Computed values

Within HSE06, the (11-20) surface of PKU-5 (Al4B6O15) (ending in O over B, from the bulk band edges) is found to have an electron affinity χ of 1.6 eV.

The (1 0 1) surface of NaH2AsO4·H2O in P21/m (terminated by a half-occupied layer of H, with 2 O beneath, from the bulk band edges) was studied in r2SCAN+rVV10, where its electron affinity χ equals 2.8 eV.

Within r2SCAN, the (1 0 1) surface of AlAg2BSe4 in I-4 (Ag-terminated, with Se beneath, from the bulk band edges) is found to have an electron affinity χ of 3.7 eV.

Within HSE06, the (2 1 1) surface of B2 CsI (CsI-terminated, with CsI beneath, from the bulk band edges) is found to have an electron affinity χ of 0.8 eV. Experiment gives CsI (Pm-3m) an electron affinity of 0.1 eV.

Within HSE06, the (0 0 1) surface of Cu2BaSi2O7 in Pnma (terminated by 2 O, with BaO2 (out of BaSi2O2), O, 2 Si (out of BaSi2O2) and 2 Cu beneath, from the bulk band edges) is found to have an electron affinity χ of 4.1 eV.

The (0 0 1) surface of C7H8CuIN2O in P-1 (H-terminated, with H (out of CH), a half-occupied layer of C, C (out of CH), 2 H, C and H beneath, from the bulk band edges) was studied in HSE06, where its electron affinity χ equals 1.8 eV.

The (11-1) surface of Zn2Si2AsP3 in C2 (ending in ZnSiAsP over SiP, from the bulk band edges) was studied in r2SCAN, where its electron affinity χ equals 4.0 eV.

The (1 0 0) surface of SnZr3O8 in P-43m (terminated by 2 O, with ZrSn beneath, from the bulk band edges) was studied in HSE06, where its electron affinity χ equals 2.8 eV.